Simulation summary

| Compound | Symmetry | System | Method | Remark | Result |
|---|---|---|---|---|---|
| Ca2LaNbO6 | P21/c | +0.5% uniaxial strain along [001] | r²SCAN | - | harmonic mean of the directional hole effective masses 3.243 m_e; strain energy Es 0.098 meV atom⁻¹; uniaxial stress (+ tensile, − compressive) 0.594 GPa |
| C₄H₁₁NO₂S | Pmn2₁, No. 31 | +2.25% [100]/[001] shear strain | r²SCAN+D3(BJ) | - | harmonic mean of the directional hole effective masses 1.480 m_e; strain energy Es 0.196 meV atom⁻¹; shearing stress 0.340 GPa |
| SnGeSe2 | Pm | +1.5% uniaxial strain along [010] | r²SCAN+rVV10 | - | harmonic mean of the directional hole effective masses 0.327 m_e; strain energy Es 0.864 meV atom⁻¹; uniaxial stress (+ tensile, − compressive) 0.760 GPa |
| GdCuO2 | P63/mmc | - | r²SCAN | doubtful | harmonic mean of the directional hole effective masses 1.375 m_e |